Calculations on the point defect V_Gd⁰ in Gd3NbO7 in No. 20 (8c position, (x, y, z) = (0.23, 0.27, 0.76), gadolinium-rich environment) with r²SCAN yield a formation energy E_f of 11.80 eV.
With r²SCAN, we obtain for the point defect V_Ag⁰ in AgBSe2 in No. 122 (Ag-rich limit) a formation energy E_f of 0.25 eV.
Calculations on the point defect V_Ga⁰ in Ti2Ga in No. 194 (Ga-rich limit) with r²SCAN yield a formation energy E_f of 3.15 eV.
With r²SCAN, we obtain for the point defect V_O⁰ in calcite-type ScBO3 in No. 167 (O-rich limit) a formation energy E_f of 6.91 eV.
With r²SCAN, we obtain for the point defect V_Mg⁰ in La2ScMgO in No. 123 (Mg-rich limit) a formation energy E_f of 1.49 eV.
Calculations on the point defect V_Co⁰ in WCoP in No. 62 (Co-rich limit) with r²SCAN yield a formation energy E_f of 1.05 eV.
Calculations on the point defect V_Al⁰ in InAl3N4 in No. 8 (lattice site 2a (0.75 0 0.09), μ_Al at the Al-rich limit) with r²SCAN yield a formation energy E_f of 9.00 eV.
Calculations on the point defect V_S⁰ in orthorhombic GeS (S-rich limit) with r²SCAN+rVV10 yield a formation energy E_f of 2.48 eV.
With r²SCAN, we obtain for the point defect v_O⁰ in YBiV2O8 in No. 119 (under O-rich conditions, 8i site with fractional coordinates 0.18, 0, 0.67) a formation energy E_f of 4.99 eV.
Calculations on a neutral La vacancy in antiperovskite La3InN in Pm-3m (La-rich) with r²SCAN+rVV10 yield a formation energy E_f of 2.16 eV.
With r²SCAN, we obtain for the point defect V_Sr⁰ in Sr8Cu3In4N5 in No. 71 (8l Wyckoff site, x = 0, y = 0.35, z = 0.21, strontium-rich) a formation energy E_f of 2.70 eV.
Calculations on the point defect V_N⁰ in Ca5Ge2N6 in No. 12 (under N-rich conditions, 4i site with fractional coordinates 0.35, 0, 0.08) with r²SCAN yield a formation energy E_f of 1.27 eV.